Simulation summary

1. Ag2CdSnTe3S in Cm: r2SCAN+rVV10 with independent particles and HSE06's gap, at long wavelengths long-wavelength birefringence in the independent-particle approximation 0.162, static refractive index in the independent-particle approximation 3.08
2. spinel CdRh2O4: DFT-r2SCAN ρ 7.46 g/cm3, formation energy ΔEcp relative to the most competing phases -52 meV per atom, E_coh per atom 4.38 eV atom⁻¹
3. Sb2AsS2 in C2/m: DFT-HSE06 calculated minimum direct band gap 0.84 eV
4. CuGa2AsS2 in I-4m2: Boltzmann equation in r2SCAN+rVV10 fractional contribution of intermode tunnelling to κph at room temperature from the phonon Boltzmann equation in r2SCAN 1.00 %, κph anisotropy ratio (max/min, 300 K, r2SCAN-BTE) 1.50, lowest principal lattice thermal conductivity at room temperature from the phonon Boltzmann equation with r2SCAN force constants 8.64 W m-1 K-1, mean relative phonon linewidth at room temperature (BTE, r2SCAN) 1.56 %, isotropically averaged lattice contribution to the thermal conductivity at room temperature (vdW-corrected r2SCAN) 11.5 W m-1 K-1
5. Ta2Cr3Si in P63/mmc: r2SCAN+rVV10 ρ 11.21 g/cm3, formation energy ΔEcp relative to the most competing phases 9 meV per atom, E_coh per atom 5.76 eV atom⁻¹, D(EF) 0.31 per eV per atom
6. Ag2MgMnO4 in P2/c: DFT-r2SCAN maximum local moment m_max 2.54 μB, magnetization 0.00 T, energy change from FM to the most stable non-FM ordering -4 meV per magnetic atom
7. Sc3MgRu2 in P4/mmm: DFT-r2SCAN calculated bandgap energy 0.00 eV
8. β-MgPd3 in Pm-3m: r2SCAN, from the optical spectrum Drude plasma energy ħω_p 6.10 eV